First-principles data

a photovoltaic cell's simulation (drift-diffusion, with HSE06's gap and AMSET on r2SCAN's bands) predicts that LiCdZnInTe4 (space group I-4) (light: lamp, lifetime: 1, gap: HSE06, bands: semilocal) has a light-to-electricity conversion efficiency under the lamp of 28.3 %, an open-circuit voltage (V_OC) under the lamp of 0.89 V, a short-circuit responsivity under the lamp spectrum of 402 mA/W and a fill factor under lamp illumination of 79 %.
a photovoltaic cell's simulation (drift-diffusion, with HSE06's gap and AMSET on r2SCAN's bands) gives SnO (space group Pmn21) a light-to-electricity conversion efficiency under the lamp of 1.5 %, a fill factor under lamp illumination of 80 %, a short-circuit responsivity under the lamp spectrum of 21 mA/W and an open-circuit voltage (V_OC) under the lamp of 0.93 V.
a photovoltaic cell's simulation (drift-diffusion, with HSE06's gap and AMSET on r2SCAN's bands) predicts that ordered Hg0.2Zn0.8Se (space group C2) has a light-to-electricity conversion efficiency under the lamp of 27.5 %, a fill factor under lamp illumination of 78 %, a short-circuit responsivity under the lamp spectrum of 449 mA/W and an open-circuit voltage (V_OC) under the lamp of 0.79 V.
a photovoltaic cell's simulation (drift-diffusion, with HSE06's gap and AMSET on r2SCAN's bands) gives InAl2As3 (space group Imm2) (light: lamp, lifetime: 1, gap: HSE06, bands: semilocal) a light-to-electricity conversion efficiency under the lamp of 26.2 %, an open-circuit voltage (V_OC) under the lamp of 0.90 V, a short-circuit responsivity under the lamp spectrum of 369 mA/W and a fill factor under lamp illumination of 79 %.